Computed values

At the HSE06 level, Rh2 Si1 Zn1 (P4/mmm) shows an E_form of -0.89 eV/atom.